crystal & symmetry & case & method & remark & magnetization M [Bohr magnetons per atom] \\
\hline
hexagonal ZrCrN$_{2}$ & P-6m2, no. 187 & - & DFT (PBEsol) & not the ground state & 0.72 \\
Ruddlesden–Popper Sr$_{3}$V$_{2}$O$_{7}$ & I4/mmm, no. 139 & - & DFT (r2SCAN) & - & 0.00 \\
rhombohedral SrNiMn$_{3}$O$_{8}$ & R-3m, no. 166 & - & DFT (r2SCAN) & - & 0.85 \\
rhombohedral TiZr$_{2}$Al & R-3m, no. 166 & uniaxial ε_[11-20] = +1.6%, ε$_{⊥}$ = 0 & DFT (PBE) & - & 0.00 \\
NaVO2 & R-3m & +1.5% biaxial strain in the (001) plane & DFT (PBE) & not the ground state & 0.50 \\
hexagonal BaCo$_{9}$P$_{5}$ & P6$_{3}$/mmc, no. 194 & - & DFT (PBE) & - & 0.00 \\
cubic Mg$_{2}$Gd$_{3}$Ni$_{6}$ & Im-3m, no. 229 & - & PBE+U & - & 2.00 \\
cubic Pb$_{2}$FeCoO$_{6}$ & Fm-3m, no. 225 & - & DFT (LDA) & - & 0.48 \\
orthorhombic Mn$_{3}$InSn & Pnma, no. 62 & - & DFT (PBE) & - & 0.48 \\
tetragonal TiVO$_{4}$ & I-4m2, no. 119 & initial space group Imm2 & DFT (PBEsol) & - & 0.16 \\
monoclinic Ag$_{3}$Co$_{3}$Sn$_{2}$ & Pm, no. 6 & - & DFT (PBEsol) & - & 0.41 \\
LiCuV3O7 & #11 & - & DFT (r2SCAN) & - & 0.25 \\
trigonal CoAg$_{2}$Al & P3m1, no. 156 & under an applied pressure of 5 GPa & DFT (LDA) & doubtful & 0.27 \\
VTaAs2Br2 & - & 2D sheet, isotropic in-plane strain of +0.5% & DFT (PBEsol) & - & 0.18 \\
trigonal CdMnSSe & P3m1, no. 156 & moments aligned ferromagnetically & DFT (PBE) & - & 1.25 \\
CrVO4-type PVO4 & Cmcm & -3.6% uniaxial strain along [100] & PBEsol0 & not the ground state & 0.33 \\
antifluorite dipotassium hexabromorhenate & Fm-3m, no. 225 & under biaxial strain of -1.2% in the (001) plane & DFT (PBEsol) & not the ground state & 0.33 \\
tetragonal Sr$_{3}$HfMn$_{2}$O$_{9}$ & P4mm, no. 99 & - & hybrid DFT (HSE06) & - & 0.00 \\
CrN & I4/mmm & +1% biaxial strain in the (001) plane & revPBE & - & 0.00 \\
tetragonal MnFe$_{2}$Ni$_{9}$ & P4/mmm, no. 123 & under biaxial strain of +0.5% in the (001) plane & DFT (PBEsol) & - & 1.19 \\
MnCo3PbGe3 & R3 & - & optB88-vdW & - & 0.28 \\
monoclinic Fe$_{5}$CoNi$_{4}$ & P2/m, no. 10 & under biaxial strain of +1% in the (001) plane & DFT (PBE) & - & 1.71 \\
trigonal SnReSe$_{4}$ & P-3m1, no. 164 & under an applied pressure of 2 GPa & rev-vdW-DF2 & - & 0.15 \\
orthorhombic La$_{4}$AgCoO$_{8}$ & Cmmm, no. 65 & - & DFT (r2SCAN) & - & 0.00 \\